At the r²SCAN+rVV10 level, polar orthorhombic ZrO2 (space group 29) with cation-site Mg at 3.12% and compensating O vacancies on 1.56% of the O sublattice (Zr31MgO63 SQS (one configuration), (001) film, in-plane strain -1% biaxial, single domain, long axis labelled 1, polarization axis labelled 3 with its sense taken from the fluorite parent) (remark: not checked against measurements) shows an elastic modulus C44 of 83 GPa, an elastic modulus C55 of 87 GPa and an elastic modulus C66 of 124 GPa. According to PBEsol, polar orthorhombic Hf0.5Zr0.5O2 (space group 29) with cation-site Gd at 6.25% and compensating O vacancies on 1.56% of the O sublattice (Hf15Zr15Gd2O63 SQS (one configuration), (111) film, in-plane strain +2% biaxial, single domain, long axis labelled 1, polarization axis labelled 3 with its sense taken from the fluorite parent) (remark: not checked against measurements) has an elastic modulus C44 of 73 GPa, an elastic modulus C55 of 54 GPa and an elastic modulus C66 of 92 GPa. According to r²SCAN+rVV10, polar o-ZrO2 with 12.5% of the cations replaced by Sn (no applied stress, random alloy modelled by one Zr28Sn4O64 SQS, single-domain, axis convention: 1 the longest axis, 3 parallel to P on the fluorite-referenced branch) (remark: not checked against measurements) has an elastic modulus C44 of 85 GPa, an elastic modulus C55 of 74 GPa and an elastic modulus C66 of 118 GPa. According to LDA, polar orthorhombic (Pca21) HfO2 with Al on 6.25% of the cation sites and Nb on 6.25% of the cation sites (no applied stress, random alloy modelled by one Hf28Al2Nb2O64 SQS, single-domain, axis convention: 1 the longest axis, 3 parallel to P on the fluorite-referenced branch) (remark: not checked against measurements) has an elastic modulus C44 of 90 GPa, an elastic modulus C55 of 90 GPa and an elastic modulus C66 of 128 GPa.